When Si-substituted ZrO$_{2}$ with the tetragonal P42/nmc structure and an Si cation fraction of 6.25% (clamped to the polar phase's (111) plane at -1% biaxial strain, in its own lowest orientation, one quasi-random Zr30Si2O64 cell) is calculated with r2SCAN meta-GGA (remark: not checked against measurements), the pseudocubic short-axis length is 5.067 Å, the second-longest pseudocubic lattice parameter is 5.072 Å and the length of the longest pseudocubic cell edge is 5.267 Å. When antipolar orthorhombic (Pbca) HfO$_{2}$ doped with 9.38 cat.% Mn, charge-compensated by oxygen vacancies on 4.69% of the O sites (stress-free, one quasi-random Hf29Mn3O61 cell) is calculated with r2SCAN+rVV10 (remark: not checked against measurements), the pseudocubic short-axis length is 5.011 Å, the second-longest pseudocubic lattice parameter is 5.075 Å and the length of the longest pseudocubic cell edge is 5.170 Å.